DFT results

| Crystal | Symmetry | Method | Average volume per atom [Å3/atom] |
|---|---|---|---|
| Ga3LiMo2 | P4_132 | r2SCAN meta-GGA | 13.7 |